DFT results

Crystal	Symmetry	Functional	Intrinsic (undoped) Seebeck coefficient S at 300 K (consensus of both models) [μV K⁻¹]
NiHf<sub>2</sub>S<sub>4</sub>	Fd-3m	derived from Boltzmann transport at a constant relaxation time (r2SCAN's bands fitted to HSE06's, with spin-orbit coupling), and from Boltzmann transport with scattering in proportion to the density of states (r2SCAN's bands fitted to HSE06's, with spin-orbit coupling)	12
tetragonal InTe	-	derived from Boltzmann transport at a constant relaxation time (r2SCAN's bands fitted to HSE06's, with spin-orbit coupling), and from Boltzmann transport with scattering in proportion to the density of states (r2SCAN's bands fitted to HSE06's, with spin-orbit coupling)	0.0